Simulation summary

Crystal  Symmetry  Case  Method  Remark  Result
Y2Sc5N7(100) surface  No. 12  slab thickness = 10.2 Å  r²SCAN  -  E_vac − E_CBM 2.08 eV
CuIn6Sb2(10-10) surface  No. 189  slab thickness = 13.6 Å  LDA  doubtful: it includes the strain energy of another functional's geometry  surface energy per unit area 0.49 J/m2
LaRh2NiGa4  R-3m  -  HSE06  doubtful: it includes the strain energy of another functional's geometry  formation energy -0.77 eV per atom
SrIn2Bi  -  thin film exposing the (100) face, approximately 10 Å thick, indexed in the ordered unit cell, with Tl on the outermost In sites  r²SCAN  -  calculated bandgap 0.00 eV
FeCoPt2(100) surface  No. 139  slab thickness = 9.4 Å  r²SCAN  -  workfunction 4.91 eV
YNbAsO  No. 129  neutral Y-on-Nb antisite, supercell size: 32 atoms  r²SCAN+rVV10  -  electronic DOS in a window of about ±0.4 eV centered on the Fermi energy 0.393 states/eV per atom
ScCrO3  Pnma  (001) surface, 7.5 Å film  HSE06  not the ground state  calculated bandgap 3.23 eV
In3Al2PSb4  No. 8  -  MACE-MPA-0 (machine-learned potential)  -  atomic volume 30.9 Å^3/atom
RuRhNiAl3  No. 99  Cd at the Al position (next to 6 Al, 4 Ni and 4 Ru), site fraction 1/12  r²SCAN+rVV10  -  substitution energy E_sub 2.39 eV
LuWO4Cl  P-1  neutral W vacancy, 28-atom cell  GGA-PBEsol  doubtful  mean radial displacement of the defect's first coordination shell (positive outward) -0.152 Å; maximum displacement of a host atom from its unrelaxed position 2.422 Å
Fe5Sn  P-3m1  (10-10) surface, 7.1 Å film  HSE06  -  total magnetic moment per atom 2.47 Bohr magnetons per atom
Rh4PtGa5  No. 123  -  r²SCAN  -  formation energy -0.67 eV per atom